First-principles data

cubic Rb<sub>2</sub>LiGaF<sub>6</sub> [Fm-3m, No. 225], element: Li by r2SCAN, harmonic → single-axis r.m.s. atomic displacement √⟨u²⟩ of Li at T = 298 K (r2SCAN meta-GGA) 0.220 Å